Calculated properties

Task: estimate the HSE06 on r2SCAN geometries result for an O atom (bonded to 4 In; 3.58 Å from the defect) at an O vacancy holding one H (charge +1; as H on metal; the missing O was bonded to 3 In; nearest metals In at 2.3 Å, In at 2.7 Å, In at 2.8 Å, In at 2.8 Å and In at 3.6 Å) in amorphous-phase In2O3 (remark: such values missed their lab check; a learned potential made the glass).
Answer: nuclear quadrupole coupling constant C_Q of ¹⁷O -2.18 MHz

Q: What does LAK on r2SCAN geometries give for an O atom (bonded to 1 In, 1 Ga and 1 Zn; 1.69 Å from the defect) at interstitial H (charge +1; as a hydroxyl; nearest metals Zn at 2.4 Å, Ga at 2.5 Å, Ga at 2.5 Å, In at 2.6 Å and In at 3.0 Å) in low-density a-InGaZnO4 model with ρ = 5.53 g·cm⁻³ (remark: such values missed their lab check; a learned potential made the glass)?
A: The nuclear quadrupole coupling constant C_Q of ¹⁷O is 5.47 MHz.

Q: What does LAK on r2SCAN geometries give for an O atom (bonded to 4 Ga at 1.95 to 2.12 Å) in In-Ga-Zn oxide (amorphous, 1:4:1 metal atomic ratio) (defect-free, quenched sample 2) (remark: such values missed their lab check; a learned potential made the glass)?
A: The nuclear quadrupole coupling constant C_Q of ¹⁷O is 3.00 MHz.

Task: estimate the HSE06 on r2SCAN geometries result for an O atom (bonded to 1 In, 1 Ga and 1 Zn; 3.53 Å from the defect) at an O vacancy holding two H (charge +2; as one H on metal and a hydroxyl; the missing O was bonded to 1 In, 2 Ga and 1 Zn; nearest metals Zn at 1.8 Å, In at 2.0 Å, Ga at 2.4 Å, Ga at 2.8 Å and Ga at 3.2 Å) in In-Ga-Zn oxide (amorphous, 1:2:1 metal atomic ratio) (remark: such values missed their lab check; a learned potential made the glass; includes a lasting rearrangement of the glass).
Answer: nuclear quadrupole coupling constant C_Q of ¹⁷O 6.02 MHz

Q: What does HSE06 on r2SCAN geometries give for an O atom (bonded to 3 In; 3.74 Å from the defect) at interstitial H (charge -1; as a hydroxyl; nearest metals Ga at 2.3 Å, In at 2.6 Å, Ga at 2.7 Å, In at 3.0 Å and Ga at 3.5 Å) in amorphous In-Ga oxide (In:Ga = 2:1) (remark: such values missed their lab check; a learned potential made the glass; it may ionize in a larger cell; metals trap two of the electrons, and in HSE06 such forms are almost never as stable as charge +1; includes a lasting rearrangement of the glass; the sign means little, as η is near 1)?
A: The nuclear quadrupole coupling constant C_Q of ¹⁷O is 5.32 MHz.

Q: What does DFT (r2SCAN) give for an O atom (bonded to 2 In and 1 Ga; 2.80 Å from the defect) at interstitial H (charge -1; as H on metal; nearest metals In at 1.8 Å, In at 2.0 Å, Ga at 2.8 Å, In at 3.0 Å and Ga at 3.7 Å) in amorphous In-Ga oxide (In:Ga = 3:1) (remark: such values missed their lab check; a learned potential made the glass; usually not the lowest form at this charge)?
A: The nuclear quadrupole coupling constant C_Q of ¹⁷O is 4.64 MHz and the EFG asymmetry parameter η is 0.68.

Q: What does LAK on r2SCAN geometries give for an O atom (bonded to 4 Zn; 3.24 Å from the defect) at an O vacancy holding two H (charge +2; as one H on metal and a hydroxyl; the missing O was bonded to 1 Ga and 3 Zn; nearest metals Ga at 1.8 Å, Zn at 2.1 Å, Zn at 2.3 Å, Zn at 2.8 Å and Zn at 3.3 Å) in amorphous In-Ga-Zn oxide (In:Ga:Zn = 1:3:6) (remark: such values missed their lab check; a learned potential made the glass; the structure isn't a minimum in HSE06)?
A: The nuclear quadrupole coupling constant C_Q of ¹⁷O is -2.28 MHz.

Q: What does DFT (r2SCAN) give for an O atom (bonded to 4 In at 2.17 to 2.35 Å) in In-Ga-Zn oxide (amorphous, 4:2:3 metal atomic ratio) (defect-free, quenched sample 2) (remark: such values missed their lab check; a learned potential made the glass; the sign means little, as η is near 1)?
A: The nuclear quadrupole coupling constant C_Q of ¹⁷O is 2.74 MHz and the EFG asymmetry parameter η is 1.

Task: estimate the LAK on r2SCAN geometries result for an O atom (bonded to 4 In; 2.60 Å from the defect) at an O vacancy (charge +2; the missing O was bonded to 3 In and 1 Zn; nearest metals Zn at 1.9 Å, In at 2.3 Å, In at 2.6 Å, In at 2.7 Å and In at 3.2 Å) in amorphous InZnO_x (In/Zn = 2/1) (remark: such values missed their lab check; a learned potential made the glass).
Answer: nuclear quadrupole coupling constant C_Q of ¹⁷O 4.05 MHz

Task: estimate the DFT (r2SCAN) result for an O atom (bonded to 2 In and 2 Zn; 2.68 Å from the defect) at interstitial H (charge -1; as H on metal; nearest metals Zn at 1.6 Å, Zn at 1.8 Å, In at 2.2 Å, Zn at 2.6 Å and Zn at 3.4 Å) in amorphous In-Zn oxide (In:Zn = 1:3) (remark: such values missed their lab check; a learned potential made the glass; usually not the lowest form at this charge; includes a lasting rearrangement of the glass).
Answer: nuclear quadrupole coupling constant C_Q of ¹⁷O 2.70 MHz and EFG asymmetry parameter η 0.57

Task: estimate the HSE06 on r2SCAN geometries result for an O atom (bonded to 4 In; 3.51 Å from the defect) at interstitial H (charge -1; as a hydroxyl; nearest metals In at 2.5 Å, Zn at 2.7 Å, In at 2.7 Å, In at 2.8 Å and In at 3.1 Å) in In-Ga-Zn oxide (amorphous, 3:1:1 metal atomic ratio) (remark: such values missed their lab check; a learned potential made the glass; it may ionize in a larger cell; metals trap two of the electrons, and in HSE06 such forms are almost never as stable as charge +1; includes a lasting rearrangement of the glass).
Answer: nuclear quadrupole coupling constant C_Q of ¹⁷O -2.94 MHz

Task: estimate the r2SCAN with semicore states result for an O atom (bonded to 2 In, 1 Ga and 1 Zn at 1.86 to 2.30 Å) in In-Ga-Zn oxide (amorphous, 3:1:2 metal atomic ratio) (defect-free, quenched sample 7) (remark: such values missed their lab check; a learned potential made the glass).
Answer: nuclear quadrupole coupling constant C_Q of ¹⁷O 2.80 MHz

Task: estimate the r2SCAN with semicore states result for an O atom (bonded to 2 In and 2 Zn at 2.01 to 2.12 Å) in In-Ga-Zn oxide (amorphous, 1:1:2 metal atomic ratio) (defect-free, quenched sample 6) (remark: such values missed their lab check; a learned potential made the glass).
Answer: nuclear quadrupole coupling constant C_Q of ¹⁷O 2.05 MHz

Q: What does DFT (r2SCAN) give for an O atom (bonded to 4 Zn at 1.93 to 2.10 Å) in In-Ga-Zn oxide (amorphous, 5:1:6 metal atomic ratio) (defect-free, quenched sample 1) (remark: such values missed their lab check; a learned potential made the glass)?
A: The nuclear quadrupole coupling constant C_Q of ¹⁷O is 1.25 MHz and the EFG asymmetry parameter η is 0.50.

Task: estimate the LAK on r2SCAN geometries result for an O atom (bonded to 1 In, 1 Ga and 2 Zn; to 2 In and 2 Zn without the defect; 2.94 Å from the defect) at interstitial H (charge +1; as a hydroxyl; nearest metals Zn at 2.3 Å, Zn at 2.3 Å, Zn at 2.7 Å, Zn at 2.7 Å and Ga at 2.8 Å) in In-Ga-Zn oxide (amorphous, 2:1:3 metal atomic ratio) (remark: such values missed their lab check; a learned potential made the glass; the sign means little, as η is near 1).
Answer: nuclear quadrupole coupling constant C_Q of ¹⁷O 1.84 MHz

Task: estimate the HSE06 on r2SCAN geometries result for an O atom (of a hydroxyl; neighbours Ga at 1.92 Å (which has 5 O), In at 2.21 Å (4 O), In at 2.65 Å (7 O); H at 1.013 Å; 1.01 Å from the defect) at interstitial H (charge -1; as a hydroxyl; nearest metals Ga at 2.3 Å, In at 2.5 Å, In at 2.7 Å, In at 2.7 Å and In at 2.9 Å) in amorphous InGaO_x (In/Ga = 1/1) (remark: such values missed their lab check; a learned potential made the glass; metals trap two of the electrons, and in HSE06 such forms are almost never as stable as charge +1; the sign means little, as η is near 1).
Answer: nuclear quadrupole coupling constant C_Q of ¹⁷O 3.57 MHz and EFG asymmetry parameter η 0.88

Q: What does LAK on r2SCAN geometries give for an O atom (bonded to 2 In and 2 Ga at 1.97 to 2.28 Å) in amorphous InGaO_x (In/Ga = 1/2) (defect-free, quenched sample 1) (remark: such values missed their lab check; a learned potential made the glass)?
A: The nuclear quadrupole coupling constant C_Q of ¹⁷O is 1.43 MHz.

Q: What does r2SCAN with semicore states give for an O atom (bonded to 3 In at 2.05 to 2.15 Å) in In-Ga-Zn oxide (amorphous, 2:1:2 metal atomic ratio) (defect-free, quenched sample 3) (remark: such values missed their lab check; a learned potential made the glass)?
A: The nuclear quadrupole coupling constant C_Q of ¹⁷O is 5.69 MHz.

Task: estimate the LAK on r2SCAN geometries result for an O atom (bonded to 1 In and 3 Zn; 3.77 Å from the defect) at interstitial H (charge +1; as a hydroxyl; nearest metals Zn at 2.5 Å, In at 2.6 Å, Ga at 2.7 Å, In at 2.8 Å and Zn at 2.9 Å) in In-Ga-Zn oxide (amorphous, 1:1:4 metal atomic ratio) (remark: such values missed their lab check; a learned potential made the glass).
Answer: nuclear quadrupole coupling constant C_Q of ¹⁷O 3.79 MHz

Q: What does HSE06 on r2SCAN geometries give for an O atom (bonded to 1 In, 1 Ga and 1 Zn; 4.00 Å from the defect) at interstitial H (charge +1; as a hydroxyl; nearest metals In at 2.6 Å, Zn at 2.6 Å, In at 2.6 Å, In at 2.6 Å and In at 2.7 Å) in In-Ga-Zn oxide (amorphous, 5:1:3 metal atomic ratio) (remark: such values missed their lab check; a learned potential made the glass)?
A: The nuclear quadrupole coupling constant C_Q of ¹⁷O is 5.73 MHz.

Task: estimate the LAK on r2SCAN geometries result for an O atom (bonded to 4 In; 2.57 Å from the defect) at an O vacancy holding two H (charge 0; as two H on metals; the missing O was bonded to 4 In; nearest metals In at 2.1 Å, In at 2.1 Å, In at 2.3 Å, In at 2.5 Å and In at 3.5 Å) in amorphous InZnO_x (In/Zn = 1/1) (remark: such values missed their lab check; a learned potential made the glass; includes a lasting rearrangement of the glass).
Answer: nuclear quadrupole coupling constant C_Q of ¹⁷O 1.32 MHz

Q: What does LAK on r2SCAN geometries give for an O atom (bonded to 1 In and 2 Ga; 2.55 Å from the defect) at an O vacancy holding two H (charge +2; as one H on metal and a hydroxyl; the missing O was bonded to 1 In and 3 Ga; nearest metals Ga at 1.9 Å, Ga at 2.2 Å, Ga at 2.3 Å, In at 2.5 Å and Ga at 3.6 Å) in amorphous In-Ga oxide (In:Ga = 1:5) (remark: such values missed their lab check; a learned potential made the glass)?
A: The nuclear quadrupole coupling constant C_Q of ¹⁷O is 4.96 MHz.

Q: What does LAK on r2SCAN geometries give for an O atom (bonded to 4 Zn at 1.92 to 2.06 Å) (the lower in coupling of 2 such) in amorphous InZnO_x (In/Zn = 1/5) (defect-free, quenched sample 1) (remark: such values missed their lab check; a learned potential made the glass)?
A: The nuclear quadrupole coupling constant C_Q of ¹⁷O is -1.92 MHz.

Q: What does DFT (r2SCAN) give for an O atom (bonded to 1 In, 1 Ga and 1 Zn; 3.68 Å from the defect) at interstitial H (charge +1; as a hydroxyl; nearest metals In at 2.6 Å, In at 2.8 Å, In at 2.9 Å, In at 3.0 Å and Ga at 3.1 Å) in In-Ga-Zn oxide (amorphous, 2:2:1 metal atomic ratio) (remark: such values missed their lab check; a learned potential made the glass)?
A: The nuclear quadrupole coupling constant C_Q of ¹⁷O is 4.62 MHz and the EFG asymmetry parameter η is 0.67.